Q: What does PBE give for the (010) face of HfTiO$_{4}$ (hafnium titanate) [P2$_{1}$2$_{1}$2, orthorhombic] (10.1 Å film)?
A: The theoretical band gap E$_{g}$ is 2.9 eV.
In experiments on HfTiO4 (orthorhombic, Pbcn), the optical gap is 3.42 eV (film, annealed, indirect allowed transition, XPS Hf:Ti 0.38:0.62, optical absorption).

Task: estimate the PBEsol result for the CuPt-ordered InGaP$_{2}$ (11-20) surface (4.0 Å film).
Answer: γ$_{surf}$ 0.7 J/m^2

Task: estimate the PBE result for the V$_{\mathrm{Cd}}^{0}$ defect (next to 1 S and 3 Te) in Cd$_{4}$ZnS$_{2}$Te$_{3}$ [Cm, monoclinic] (30-atom cell, from the pure elements).
Answer: formation energy 2.2 eV

Task: estimate the PBEsol result for the (110) surface of MgIr2Si [Fm-3m] (6.3 Å film).
Answer: work function φ 4.5 eV

Task: estimate the PBEsol result for the L10 NiPt (110) surface [P4/mmm, tetragonal] (9.5 Å film).
Answer: near-Fermi-level density of states (DOS, window half-width ≈ 0.2 eV) 1.546 states/eV per atom, spin polarization near the Fermi level -57.23 % and largest single-site spin moment (m$_{max}$) 0.834 μ_B

Task: estimate the PET-MAD-S 1.6 (machine-learned potential) result for CsKSnCl$_{6}$ [F-43m, cubic].
Answer: modulus of rigidity (Hill average) 6.95 GPa, Hill-averaged Young's modulus 17.64 GPa, highest Γ-point phonon frequency of the simulation cell 299.1 cm-1, isotropic Poisson ratio (VRH) 0.269, isotropic aggregate V$_{P}$ 2.661 km s⁻¹ and polycrystalline transverse sound velocity 1.496 km s⁻¹

Q: What does r2SCAN+D3(BJ) give for a freestanding sheet of InSbSTe$_{2}$ [R3m, rhombohedral] (2 layers) (remark: doubtful)?
A: The work function φ is 5.7 eV.

Q: What does PBE+D3 give for the Mg$_{2}$SnSiN$_{4}$ (100) surface [I-4, tetragonal] (7.1 Å film) (remark: doubtful: it includes the strain energy of another functional's geometry)?
A: The γ$_{surf}$ is 3.1 J/m^2.

Q: What does rev-vdW-DF2 give for a sheet of SnGeSSe [P21/m] (1 layer) (remark: doubtful)?
A: The energy of cleavage is 0.4 J/m^2.

Task: estimate the PBE result for In$_{4}$AsP$_{3}$ [P-43m, cubic].
Answer: V/N 27 Å3/atom

Task: estimate the PBEsol result for B substituting for Be (site 3 of 3) in Be3Te2S [Cc] (1 in 18).
Answer: substitution energy E$_{sub}$ 3.1 eV

Q: What does r2SCAN give for a neutral Hg interstitial in KHg2 [Imma] (24-atom cell, K-rich)?
A: The formation energy is 0.9 eV.

Q: What does PBE give for the V$_{\mathrm{O}}^{0}$ defect in wurtzite magnesia (48-atom cell, O-rich)?
A: The formation energy is 6.1 eV.

Task: estimate the PBEsol result for a neutral Ag vacancy in AgInS2 [Fdd2] (under -1% of biaxial strain in the (110) plane, 32-atom cell).
Answer: average outward movement of the atoms coordinating the defect site -0.161 angstrom and largest displacement magnitude among host-lattice atoms 0.192 angstrom

Task: estimate the PET-OMat-S (machine-learned potential) result for the In$_{\mathrm{Ga}}$ defect (site 1 of 4) in Ga$_{4}$AlAs$_{5}$ [R3m, rhombohedral] (1 in 12).
Answer: substitution energy E$_{sub}$ 0.3 eV

Q: What does r2SCAN give for HfZr2TiN4 [P2/m]?
A: The near-Fermi-level density of states (DOS, window half-width ≈ 0.4 eV) is 0.363 states/eV per atom.

Q: What does HSE06 give for the N$_{\mathrm{i}}^{0}$ defect in In$_{4}$AlGaN$_{6}$ [Cm, monoclinic] (36-atom cell)?
A: The theoretical energy of the lowest unoccupied state relative to the highest occupied state is 0.486 eV, the net spin magnetization integrated over the cell is 1 μ_B and the largest single-site spin moment (m$_{max}$) is 0.271 μ_B.

Q: What does rev-vdW-DF2 give for a sheet of GeBiSbTe4 [R3m] (1 layer) (remark: doubtful)?
A: The CBM depth below vacuum is 5.0 eV.

Task: estimate the PBEsol result for Sc$_{2}$InAl$_{3}$Mg$_{3}$O$_{12}$ [Cm, monoclinic].
Answer: m$_{e}$* 0.40 m₀

Q: What does r2SCAN give for Cu$_{3}$TaSeS$_{3}$ [R3m, rhombohedral]?
A: The V/N is 21 Å3/atom.

Q: What does PBEsol give for the CuSn$_{4}$ (110) surface [Ccce, orthorhombic] (11.1 Å film)?
A: The work function φ is 4.2 eV.

Q: What does r2SCAN+rVV10 give for the H$_{\mathrm{i}}^{0}$ defect in CdI2-type hafnium disulphide (27-atom cell) (remark: doubtful)?
A: The net spin magnetization integrated over the cell is 0.466 μ_B and the largest single-site spin moment (m$_{max}$) is 0.039 μ_B.

Task: estimate the PBEsol result for the fcc elemental silver (110) surface (8.8 Å film).
Answer: work function φ 4.3 eV
When it is measured, the work function is 4.5 eV (single crystal, (110) face).

Q: What does PBE0 give for triclinic potassium iodate?
A: The theoretical largest eigenvalue gap in the neighborhood of the Fermi level is 4.652 eV and the theoretical energy of the lowest unoccupied state relative to the highest occupied state is 4.652 eV.
Experiment gives KIO3 (P1) an optical gap of 4.02 eV (single crystal, 298 K, optical absorption edge).